Ti16Sn3VO40 (P1) by DFT-HSE06 => computed energy band gap 3.19 eV
PtIr7N16 (P1), (010) face by DFT-r2SCAN => surface energy per unit area 1.03 J/m²
SrBi2O4 (C2/m) by HSE06+D3 => computed energy band gap 3.72 eV
MnFe3Al4 (P4/mmm), (113) face by DFT-r2SCAN => surface energy per unit area 2.05 J/m²